formula & space group & system & functional & cleavage energy E$_{cl}$ [J/m^2] \\
\hline
monoclinic PtSSe & P2$_{1}$/m, monoclinic & 2D sheet, 1 layer & r²SCAN+D3(BJ) & 0.41 \\